Calculated properties

Crystal, Case, Theory, Remark, ¹⁷O C_Q [MHz], EFG tensor asymmetry
amorphous In-Ga-Zn oxide (In:Ga:Zn = 2:1:2), "O atom (bonded to 3 In and 1 Ga at 1.82 to 2.31 Å), defect-free, quenched sample 3", r2SCAN meta-GGA, such values missed their lab check; a learned potential made the glass, -2.33, 0.83